DFT results

Compound; Space group; Functional; Remark; Result
ZrSi3O8; Fmm2; GLLB-SC; -; electron effective mass m* 0.97 m_e
TaMo2CrN4; P-6m2; MACE-MPA-0 (machine-learned potential); without LO-TO splitting; highest phonon wavenumber at q = 0 (without LO–TO splitting) 553 cm⁻¹